First-principles data

| formula | symmetry | system | method | remark | result |
|---|---|---|---|---|---|
| Cu$_{6}$TaNbSe$_{8}$ | F$\bar{4}$3m | interstitial H atom ($\mathrm{H_{i}}$) | r2SCAN with HSE06 band edges | - | (0/+1) defect level above the top of the valence band 0.94 eV; (0/+1) defect level below the bottom of the conduction band 1.36 eV; (−1/0) defect level above the top of the valence band 1.46 eV; (−1/0) defect level below the bottom of the conduction band 0.84 eV |
| Ba$_{2}$Y(CO$_{3}$)$_{2}$F$_{3}$ | Pbcn | Y-site Mg ($\mathrm{Mg_{Y}}$) | DD-RSH-CAM | further charges may be stable | (−1/0) defect level above the top of the valence band 2.84 eV; (−1/0) defect level below the bottom of the conduction band 7.29 eV |
| Ag$_{2}$Ga$_{2}$TeSe$_{3}$ | C2 | vacancy on the Ga sublattice ($\mathrm{V_{Ga}}$) | HSE06 | - | (−3/−2) defect level above the top of the valence band 1.11 eV; (−3/−2) defect level below the bottom of the conduction band 0.25 eV |
| Zn2GeSiP4 | I-4 | Fe on Zn's site, site 2c at 0 0.5 0.25 | HSE06 | - | (−1/0) defect level above the top of the valence band 1.55 eV; (−1/0) defect level below the bottom of the conduction band 0.34 eV |
| NASICON-type RbZr$_{2}$(PO$_{4}$)$_{3}$ | - | O interstitial ($\mathrm{O_{i}}$) | HSE06 | - | (0/+1) defect level above the top of the valence band 1.17 eV; (0/+1) defect level below the bottom of the conduction band 5.16 eV; (−1/0) defect level above the top of the valence band 3.02 eV; (−1/0) defect level below the bottom of the conduction band 3.30 eV; (−2/−1) defect level above the top of the valence band 3.80 eV; (−2/−1) defect level below the bottom of the conduction band 2.53 eV |
| Cs$_{3}$Pr$_{2}$PmS$_{6}$ | C2/m | antisite Pm on the Pr sublattice ($\mathrm{Pm_{Pr}}$) | r2SCAN+rVV10 with HSE06 band edges | 4f levels left out | (+1/+2) defect level above the top of the valence band 0.00 eV; (+1/+2) defect level below the bottom of the conduction band 3.00 eV; (0/+1) defect level above the top of the valence band 0.12 eV; (0/+1) defect level below the bottom of the conduction band 2.89 eV |
| delafossite CuScO2 | R-3m | Sc on Cu's site | HSE06 | - | (+1/+2) defect level above the top of the valence band 1.97 eV; (+1/+2) defect level below the bottom of the conduction band 1.62 eV; (0/+1) defect level above the top of the valence band 2.44 eV; (0/+1) defect level below the bottom of the conduction band 1.16 eV; (−1/0) defect level above the top of the valence band 3.17 eV; (−1/0) defect level below the bottom of the conduction band 0.43 eV |
| Sr(SCN)$_{2}$ | C2/c | vacancy on the Sr sublattice ($\mathrm{V_{Sr}}$) | HSE06 | further charges may be stable | (−2/0) defect level above the top of the valence band 1.41 eV; (−2/0) defect level below the bottom of the conduction band 3.60 eV |